Computed values

Crystal & Symmetry & Theory & Remark & D(E) averaged from about 0.4 eV below to about 0.4 eV above E_F [states/eV per atom] & Spin polarization near the Fermi level [%] \\
\hline
UKCsBr₆ & F4̄3m, #216 & HSE06 & doubtful & 0.467 & 100 \\